Simulation summary

[transition-state theory on rev-vdW-DF2//r2SCAN+rVV10] Ru(0001) (clean surface), reaction IMe → C5H7N2* + H* (by C-H scission; IMe = 1,3-dimethylimidazol-2-ylidene), A = 1.01 nm², P = 10 Pa (remark: this method missed its lab check on sticking probabilities; assumes that the H is carried off): log10(r_net / s⁻¹) per site at 150 °C, competing reactions neglected = 4.4, log10(r_net / s⁻¹) per site at 250 °C, competing reactions neglected = 4.4, log10(r_net / s⁻¹) per site at 350 °C, competing reactions neglected = 4.3, log10(r_net / s⁻¹) per site at 450 °C, competing reactions neglected = 4.3
[transition-state theory on rev-vdW-DF2//r2SCAN+rVV10] model ruthenium native oxide, disordered RuO₂ on Ru(0001), OH density 3.8 per nm², reaction OH* + Hacac → acac* + H2O (Hacac = acetylacetone (enol)), A = 1.57 nm², P = 10 Pa (remark: this method missed its lab check on sticking probabilities; an unconfirmed saddle; its electronic state is in doubt; one patch of a glass that a learned potential made; with estimated vibrations): log10(r_net / s⁻¹) per site at 150 °C, competing reactions neglected = 1.0, log10(r_net / s⁻¹) per site at 250 °C, competing reactions neglected = 0.5, log10(r_net / s⁻¹) per site at 350 °C, competing reactions neglected = 0.1, log10(r_net / s⁻¹) per site at 450 °C, competing reactions neglected = -0.1
[transition-state theory on rev-vdW-DF2//r2SCAN+rVV10] W(110) (clean surface), reaction [C5H7O2]* + WCl5 → Cl* + [C5H7O2]WCl4* at a full inhibitor layer of acetylacetone (enol) (bound by Hacac → C5H7O2* + ½ H2; 2.7 per nm²), A = 1.48 nm², P = 10 Pa (remark: not checked against measurements; from a constrained structure, not a true saddle; the adsorbed precursor is ionized, so this holds only at about one per cell; the product can fall back, so it assumes a further step that takes 1 s; the top may be a constrained point on the way into the layer; with estimated vibrations): log10(r_net / s⁻¹) per site at 250 °C, competing reactions neglected = -8.4, log10(r_net / s⁻¹) per site at 400 °C, competing reactions neglected = -9.6, log10(r_net / s⁻¹) per site at 550 °C, competing reactions neglected = -10.3
[transition-state theory on HSE06-D3(BJ)//r2SCAN+rVV10] amorphous Si3N4 with 4.3 NH2 and 4.3 NH per nm², reaction N-H* + Ru(EtCp)2 → N-Ru(EtCp)* + EtCpH (Ru(EtCp)2 = bis(ethylcyclopentadienyl)ruthenium), 1.16 nm² cell, gas at 10 Pa (remark: r2SCAN+rVV10 missed its lab check on sticking probabilities; a higher saddle may lie on the way; a lower path may exist; crowded by its periodic images; its edge-sharing tetrahedra may be unusually reactive; one patch of a glass that a learned potential made; the slab has a lower form): log10(r_net / s⁻¹) per site at 150 °C, competing reactions neglected = -20.8, log10(r_net / s⁻¹) per site at 250 °C, competing reactions neglected = -17.1, log10(r_net / s⁻¹) per site at 350 °C, competing reactions neglected = -14.5, log10(r_net / s⁻¹) per site at 450 °C, competing reactions neglected = -12.7
[transition-state theory on HSE06-D3(BJ)//r2SCAN+rVV10] SiOCH, modeled as methylated amorphous SiO₂ with 2.8 Si-CH₃ and 1.4 OH per nm², reaction O-H* + AlEt3 → O-AlEt2* + C2H6 (AlEt3 = triethylaluminium) at a full inhibitor layer of (dimethylamino)trimethylsilane (bound by SiMe3(NMe2) + H* → SiC3H9* + C2H7N; 0.7 per nm²), A = 1.45 nm², P = 10 Pa (remark: not checked against measurements; one patch of a glass that a learned potential made; the slab may have a lower form; with estimated vibrations): log10(r_net / s⁻¹) per site at 150 °C, competing reactions neglected = -8.4, log10(r_net / s⁻¹) per site at 250 °C, competing reactions neglected = -7.2, log10(r_net / s⁻¹) per site at 350 °C, competing reactions neglected = -6.4
[transition-state theory on r2SCAN+rVV10] Cu(111) (clean surface), reaction HfCp(NMe2)3 → C11H22HfN3* + H* (by C-H scission; HfCp(NMe2)3 = (cyclopentadienyl)tris(dimethylamido)hafnium) at a full inhibitor layer of butylphosphonic acid (bound by BuPO3H2 → PC4H10O3* + ½ H2; 5.4 per nm²), less one molecule per cell,, A = 1.48 nm², P = 10 Pa (remark: not checked against measurements; a surface atom is drawn up, over an unknown barrier; from a constrained structure, not a true saddle; the final products' energy is unknown; the inhibitors move aside, over an unknown barrier; the reference layer relaxed to a lower form; with estimated vibrations): log10(r_net / s⁻¹) per site at 150 °C, competing reactions neglected = -31.5, log10(r_net / s⁻¹) per site at 250 °C, competing reactions neglected = -26.0, log10(r_net / s⁻¹) per site at 350 °C, competing reactions neglected = -22.2
[transition-state theory on optB88-vdW//r2SCAN+rVV10] OH-terminated amorphous HfO₂ (6.7 OH nm⁻²), reaction WF6 → WF5* + F*, A = 1.19 nm², P = 10 Pa (remark: r2SCAN+rVV10 missed its lab check on sticking probabilities; a higher saddle may lie on the way; includes a rearrangement of the surface; one patch of a glass that a learned potential made; other bonds change too; the product can fall back, so it assumes a further step that takes 1 s): log10(r_net / s⁻¹) per site at 150 °C, competing reactions neglected = -2.6, log10(r_net / s⁻¹) per site at 250 °C, competing reactions neglected = -2.0, log10(r_net / s⁻¹) per site at 350 °C, competing reactions neglected = -1.6, log10(r_net / s⁻¹) per site at 450 °C, competing reactions neglected = -1.3
[transition-state theory on rev-vdW-DF2//r2SCAN+rVV10] OH-terminated amorphous Al₂O₃ (7.2 OH nm⁻²), reaction CoCp(CO)2 → Co(CO)2* + C5H5* (CoCp(CO)2 = dicarbonyl(cyclopentadienyl)cobalt), A = 1.11 nm², P = 10 Pa (remark: this method missed its lab check on sticking probabilities; a higher saddle may lie on the way; includes a surface proton's move; one patch of a glass that a learned potential made; other bonds change too; the product can fall back, so it assumes a further step that takes 1 s; the product is barely a minimum; the saddle covers only part of the step; the slab has a lower form; with estimated vibrations): log10(r_net / s⁻¹) per site at 150 °C, competing reactions neglected = -31.9, log10(r_net / s⁻¹) per site at 250 °C, competing reactions neglected = -28.6, log10(r_net / s⁻¹) per site at 350 °C, competing reactions neglected = -26.3, log10(r_net / s⁻¹) per site at 450 °C, competing reactions neglected = -24.6
[transition-state theory on rev-vdW-DF2//r2SCAN+rVV10] bare TiN(100), reaction Ru(tmm)(CO)3 → Ru(tmm)(CO)2* + CO* (Ru(tmm)(CO)3 = tricarbonyl(trimethylenemethane)ruthenium) at a full inhibitor layer of trimethoxy(propyl)silane (bound by Si(nPr)(OMe)3 → SiC5H13O2* + CH3O*; 1.7 per nm²), less one molecule per cell,, 1.78 nm² cell, gas at 10 Pa (remark: not checked against measurements; the product can fall back, so it assumes a further step that takes 1 s; with estimated vibrations): log10(r_net / s⁻¹) per site at 150 °C, competing reactions neglected = -8.2, log10(r_net / s⁻¹) per site at 250 °C, competing reactions neglected = -9.2, log10(r_net / s⁻¹) per site at 350 °C, competing reactions neglected = -9.9
[transition-state theory on rev-vdW-DF2//r2SCAN+rVV10] OH-terminated amorphous Ta₂O₅ (4.7 OH nm⁻²), reaction O-H* + MoO2Cl2 → O-MoOCl2(OH)* at a full inhibitor layer of bis(dimethylamino)dimethylsilane (bound by SiMe2(NMe2)2 + H* → SiC4H12N* + C2H7N; 3.1 per nm²), less one molecule per cell,, A = 1.27 nm², P = 10 Pa (remark: not checked against measurements; one patch of a glass that a learned potential made; other bonds change too; the product can fall back, so it assumes a further step that takes 1 s; the slab has a lower form; with estimated vibrations): log10(r_net / s⁻¹) per site at 250 °C, competing reactions neglected = -8.8, log10(r_net / s⁻¹) per site at 400 °C, competing reactions neglected = -9.9, log10(r_net / s⁻¹) per site at 550 °C, competing reactions neglected = -10.6
[transition-state theory on rev-vdW-DF2//r2SCAN+rVV10] OH-terminated a-WO₃ (4.1 OH/nm²) as a model for tungsten native oxide, reaction O-H* + Ru(tmm)(CO)3 → O-Ru(CO)3(tmm·H)* (Ru(tmm)(CO)3 = tricarbonyl(trimethylenemethane)ruthenium) at a full inhibitor layer of butylphosphonic acid (bound by BuPO3H2 + OH* → PC4H10O3* + H2O; 1.4 per nm²), less one molecule per cell,, A = 1.46 nm², P = 10 Pa (remark: not checked against measurements; from a constrained structure, not a true saddle; one patch of a glass that a learned potential made; the product can fall back, so it assumes a further step that takes 1 s; with estimated vibrations): log10(r_net / s⁻¹) per site at 150 °C, competing reactions neglected = -2.4, log10(r_net / s⁻¹) per site at 250 °C, competing reactions neglected = -4.5, log10(r_net / s⁻¹) per site at 350 °C, competing reactions neglected = -6.0
[transition-state theory on optB88-vdW//r2SCAN+rVV10] a-MoO₃ with 4.1 OH/nm² (Mo native oxide model), reaction O-H* + Si(nPr)(OMe)3 → O-Si(nPr)(OMe)2* + MeOH (Si(nPr)(OMe)3 = trimethoxy(propyl)silane), A = 1.46 nm², P = 10 Pa (remark: r2SCAN+rVV10 missed its lab check on sticking probabilities; a lower path may exist; one patch of a glass that a learned potential made): log10(r_net / s⁻¹) per site at 150 °C, competing reactions neglected = -1.9, log10(r_net / s⁻¹) per site at 250 °C, competing reactions neglected = -2.2, log10(r_net / s⁻¹) per site at 350 °C, competing reactions neglected = -2.5, log10(r_net / s⁻¹) per site at 450 °C, competing reactions neglected = -2.6